Simulation summary

Q: What does r2SCAN+D3(BJ) give for CH3Cl (Cmc21, No. 36)?
A: The average volume per atom is 11 Å³/atom.